Simulation summary

Q: What does DD-PBE0 on HSE06 geometries give for Be on Ga's site next to Cl on O's site in beta-Ga2O3 [C2/m] (charge +1, spin 1/2, on the Ga site with 4 O at a mean 1.84 Å and the O site with 3 Ga at a mean 1.91 Å, about C1 symmetry, nucleus: Ga with 4 O at 1.82 to 1.94 Å, 1.94 Å from the atom with the most spin) (remark: the sign means little, as η is near 1)?
A: The nuclear quadrupole coupling constant (NQCC) of gallium-69 is 30.1 MHz.